{"formula": "SbNbS4", "sg": "P2/m, No. 10", "case": "atomically thin sheet, 1 layer", "xc": "r2SCAN+D3(BJ)-ATM+SOC", "work function [eV]": 5.7}